First-principles data

With r²SCAN, we obtain for Na3BiSnO5 (C2/m) a total magnetic moment per atom of 0.00 Bohr magnetons per atom.
With r²SCAN, we obtain for EuSO4 (P2_1/c) (remark: the magnetic order is undecided) a total magnetic moment per atom of 1.17 Bohr magnetons per atom.